Simulation summary

Crystal	Case	Functional	Remark	O 1s XPS binding energy shift (initial-state approximation) referenced to the mean of all O sites in the defect-free film [eV]	Initial-state O 1s core-level shift (CLS) from the same atom's binding energy in the pristine structure [eV]
amorphous In-Ga-Zn-O (In:Ga:Zn = 2:1:1)	O atom (bonded to 2 In and 1 Ga; 3.67 Å from the defect) at interstitial H (charge +1; as a hydroxyl; nearest metals In at 2.6 Å, In at 2.8 Å, In at 2.8 Å, In at 3.0 Å and Ga at 3.1 Å)	r²SCAN	not checked against measurements; a learned potential made the glass; without the cell's charged background, about 0.2 eV higher per unit of positive charge; with the core hole its sign may differ	0.19	0.17
a-InGaZnO4 at a low density of 5.24 g/cm³	O atom (bonded to 1 Ga and 2 Zn; 2.85 Å from the defect) at interstitial H (charge -1; as a hydroxyl; nearest metals Zn at 2.4 Å, Zn at 2.4 Å, Ga at 2.7 Å, In at 3.0 Å and Zn at 3.4 Å)	r²SCAN	not checked against measurements; a learned potential made the glass; metals trap two of the electrons, and in HSE06 such forms are almost never as stable as charge +1; includes a lasting rearrangement of the glass; without the cell's charged background, about 0.2 eV higher per unit of positive charge; with the core hole its sign may differ	-0.60	-0.46
amorphous In-Ga-Zn-O (In:Ga:Zn = 1:1:4)	O atom (bonded to 1 In, 2 Ga and 1 Zn; 3.97 Å from the defect) at an O vacancy holding one H (charge +1; as H on metal; the missing O was bonded to 1 In, 1 Ga and 1 Zn; nearest metals In at 1.8 Å, Zn at 2.5 Å, Ga at 2.6 Å, In at 3.2 Å and Zn at 3.4 Å)	r²SCAN	not checked against measurements; a learned potential made the glass; without the cell's charged background, about 0.2 eV higher per unit of positive charge; with the core hole its sign may differ	0.96	0.20
amorphous In-Ga-Zn-O (In:Ga:Zn = 1:3:2)	O atom (bonded to 2 Ga and 1 Zn; 3.60 Å from the defect) at interstitial H (charge +1; as a hydroxyl; nearest metals Ga at 2.4 Å, Ga at 2.5 Å, Ga at 2.5 Å, Ga at 2.7 Å and In at 3.2 Å)	r²SCAN	not checked against measurements; a learned potential made the glass; without the cell's charged background, about 0.2 eV higher per unit of positive charge; with the core hole its sign may differ	0.21	0.22
amorphous Ga2O3	O atom (bonded to 3 Ga; 2.59 Å from the defect) at interstitial H (charge -1; as H on metal; nearest metals Ga at 1.5 Å, Ga at 1.9 Å, Ga at 2.9 Å, Ga at 3.2 Å and Ga at 3.3 Å)	r²SCAN	not checked against measurements; a learned potential made the glass; usually not the lowest form at this charge; without the cell's charged background, about 0.2 eV higher per unit of positive charge; with the core hole its sign may differ	-0.23	-0.34
amorphous In-Ga-O with In:Ga = 1:5	O atom (bonded to 1 In and 2 Ga; 3.24 Å from the defect) at interstitial H (charge +1; as a hydroxyl; nearest metals Ga at 2.4 Å, Ga at 2.5 Å, In at 2.5 Å, Ga at 2.8 Å and Ga at 2.9 Å)	r²SCAN	not checked against measurements; a learned potential made the glass; without the cell's charged background, about 0.2 eV higher per unit of positive charge; with the core hole its sign may differ	0.14	0.49
amorphous In-Ga-Zn-O (In:Ga:Zn = 4:2:3)	O atom (bonded to 2 In and 1 Ga; 2.85 Å from the defect) at an O vacancy holding one H (charge +1; as H on metal; the missing O was bonded to 1 In, 1 Ga and 1 Zn; nearest metals Ga at 2.0 Å, Zn at 2.0 Å, In at 2.2 Å, In at 3.2 Å and In at 3.3 Å)	r²SCAN	not checked against measurements; a learned potential made the glass; includes a lasting rearrangement of the glass; without the cell's charged background, about 0.2 eV higher per unit of positive charge; with the core hole its sign may differ	0.02	-0.05
amorphous In2O3	O atom (bonded to 3 In; 2.56 Å from the defect) at an O vacancy holding one H (charge +1; as H on metal; the missing O was bonded to 4 In; nearest metals In at 2.0 Å, In at 2.1 Å, In at 2.4 Å, In at 2.4 Å and In at 3.7 Å)	r²SCAN	not checked against measurements; a learned potential made the glass; without the cell's charged background, about 0.2 eV higher per unit of positive charge; with the core hole its sign may differ	0.27	0.30
amorphous In-Ga-Zn-O (In:Ga:Zn = 1:2:1)	O atom (bonded to 1 Ga and 2 Zn; 3.42 Å from the defect) at interstitial H (charge -1; as H on metal; nearest metals Zn at 1.6 Å, In at 2.2 Å, Ga at 2.2 Å, Ga at 3.3 Å and Zn at 3.6 Å)	r²SCAN	not checked against measurements; a learned potential made the glass; usually not the lowest form at this charge; includes a lasting rearrangement of the glass; without the cell's charged background, about 0.2 eV higher per unit of positive charge; with the core hole its sign may differ	0.00	0.19
amorphous Ga-Zn-O with Ga:Zn = 2:1	O atom (bonded to 2 Ga and 1 Zn; 2.76 Å from the defect) (the higher in shift of 2 such) at an O vacancy (charge 0; the missing O was bonded to 2 Ga and 2 Zn; nearest metals Ga at 1.4 Å, Ga at 1.6 Å, Zn at 2.1 Å, Zn at 2.6 Å and Ga at 3.4 Å)	r²SCAN	not checked against measurements; a learned potential made the glass; with the core hole its sign may differ	-0.13	-0.21
amorphous In-Ga-Zn oxide (In:Ga:Zn = 3:1:1)	O atom (bonded to 1 In, 1 Ga and 2 Zn; 2.91 Å from the defect) at an O vacancy holding one H (charge +1; as H on metal; the missing O was bonded to 3 In and 1 Ga; nearest metals Ga at 1.7 Å, In at 2.3 Å, In at 2.6 Å, In at 2.7 Å and In at 3.3 Å)	r²SCAN	not checked against measurements; a learned potential made the glass; without the cell's charged background, about 0.2 eV higher per unit of positive charge; with the core hole its sign may differ	0.02	0.03
amorphous In-Ga-Zn-O (In:Ga:Zn = 3:1:2)	O atom (bonded to 1 In and 2 Ga; 3.11 Å from the defect) at an O vacancy holding one H (charge +1; as H on metal; the missing O was bonded to 1 In, 1 Ga and 2 Zn; nearest metals Zn at 2.0 Å, Zn at 2.0 Å, In at 2.5 Å, Ga at 2.9 Å and Ga at 3.2 Å)	r²SCAN	not checked against measurements; a learned potential made the glass; without the cell's charged background, about 0.2 eV higher per unit of positive charge; with the core hole its sign may differ	0.14	-0.12
amorphous In-Ga-Zn oxide (In:Ga:Zn = 4:1:1)	O atom (bonded to 3 In and 1 Zn; 2.78 Å from the defect) at interstitial H (charge -1; as a hydroxyl; nearest metals Ga at 2.5 Å, Zn at 2.7 Å, In at 2.7 Å, Zn at 3.1 Å and In at 3.2 Å)	r²SCAN	not checked against measurements; a learned potential made the glass; it may ionize in a larger cell; metals trap two of the electrons, and in HSE06 such forms are almost never as stable as charge +1; without the cell's charged background, about 0.2 eV higher per unit of positive charge; with the core hole its sign may differ	0.15	0.16
amorphous In-Zn-O with In:Zn = 1:3	O atom (neighbours Zn at 1.96 Å (which has 4 O), Zn at 2.08 Å (4 O), In at 2.12 Å (6 O), In at 2.37 Å (5 O); 2.51 Å from the defect) at interstitial H (charge -1; as H on metal; nearest metals Zn at 1.7 Å, In at 1.9 Å, Zn at 2.6 Å, Zn at 2.8 Å and Zn at 3.2 Å)	r²SCAN	not checked against measurements; a learned potential made the glass; usually not the lowest form at this charge; without the cell's charged background, about 0.2 eV higher per unit of positive charge; with the core hole its sign may differ	-0.48	-0.56
amorphous In-Ga-Zn-O (In:Ga:Zn = 1:1:2)	O atom (bonded to 2 Ga and 1 Zn; 2.63 Å from the defect) at interstitial H (charge +1; as a hydroxyl; nearest metals Zn at 2.3 Å, In at 2.6 Å, In at 2.8 Å, Ga at 2.8 Å and Zn at 3.3 Å)	r²SCAN	not checked against measurements; a learned potential made the glass; without the cell's charged background, about 0.2 eV higher per unit of positive charge; with the core hole its sign may differ	0.51	0.13